Computed values

| compound | case | functional | remark | ⁷¹Ga NMR quadrupolar coupling parameter C_Q [MHz] |
|---|---|---|---|---|
| amorphous InGaZnO_x (In/Ga/Zn molar ratio 1/3/6) | Ga atom (bonded to 4 O; 3.90 Å from the defect) at an O vacancy holding one H (charge -1; as H on metal; the missing O was bonded to 1 In, 1 Ga and 2 Zn; nearest metals Zn at 1.6 Å, Zn at 1.8 Å, Ga at 2.2 Å, In at 2.3 Å and Zn at 2.6 Å) | LAK on r2SCAN geometries | such values missed their lab check; a learned potential made the glass; it may ionize in a larger cell; metals trap two of the electrons, and in HSE06 such forms are almost never as stable as charge +1 | -7.9 |